Computed values

CoPtNi3 in I4mm, (110) surface, 7.3 Å film by PBEsol -> surface energy per unit area 2.44 J/m^2
Pt2Ni3 in I4/mmm, no. 139, (110) surface, 7.6 Å thin film by HSE06 (remark: doubtful: the cells may be in different spin or electronic states, so their differences needn't come from the stated change) -> average DOS within approximately ±0.2 eV of the Fermi level 0.308 states/eV per atom, spin polarization ratio near the Fermi energy -8.53 %, largest on-site spin moment 1.339 μ_B
AuCu2 in I41/amd, (001) surface, 17.2 Å film by r2SCAN+rVV10+SOC (remark: doubtful) -> average DOS within approximately ±0.2 eV of the Fermi level 0.338 states/eV per atom
Y2Mg3Ge2 in P-1, no. 2 by SevenNet-l3i5 (machine-learned potential) -> average volume per atom 22.7 Å^3/atom
In6GaP7 in P1, no. 1, point defect Se(P) (site 2 of 4), 1 of 14 replaced by mBEEF (remark: doubtful: it includes the strain energy of another functional's geometry) -> substitutional energy 0.48 eV
1T-ZrTe2 in P-3m1 by r2SCAN -> average DOS within approximately ±0.4 eV of the Fermi level 0.248 states/eV per atom
ordered GaAs0.875Sb0.125 in Pm, no. 6 by r2SCAN -> a-axis lattice constant 9.646 angstrom, length of lattice vector b 4.039 angstrom, c-axis length 9.648 angstrom
Cs2AgAuCl2Br4 in I4/mmm, no. 139, (100) surface, 15.1 Å thin film by HSEsol -> computed E_gap 1.86 eV